| Formula | System | Theory | Remark | Result |
|---|---|---|---|---|
| hydroxylated (1̄11) surface of monoclinic HfO₂ with 2.3 terminal and 2.3 bridging OH groups per nm² | surface Hf atom (bonded to 6 O, and to O of the adsorbate; 1.8 Å below the adsorbate-free surface's top heavy atom) beside intact adsorbed CF3COOH, surface coverage 0.76 nm⁻² | r2SCAN on r2SCAN+rVV10 geometries | at best metastable, as a reacted form is lower; a bond of the surface opens | ground-state QTAIM charge of Hf 2.65 e; QTAIM charge of Hf in the presence of the core hole, including the hole's charge 2.79 e |
| hydroxylated α-cristobalite SiO₂(101) (single silanols, 4.9 OH/nm²) | Hf atom (in C6H19AlHfN3O2; bonded to O and 3 N) of the adsorbed product of the step Al-O-H* + Hf(NMe2)4 → Al-O-Hf(NMe2)3* + HNMe2 (earlier: AlMe3 monomer binds at O-H and loses Me as CH4, then H2O replaces the grafted group's Me with OH, releasing CH4 (twice)), surface coverage 0.61 nm⁻² | r2SCAN on r2SCAN+rVV10 geometries | the product may have lower forms | ground-state QTAIM charge of Hf 2.38 e; QTAIM charge of Hf in the presence of the core hole, including the hole's charge 2.41 e; change in adsorbate Bader electron population from the ground state to the core-hole state (overestimates electron transfer) 0.09 |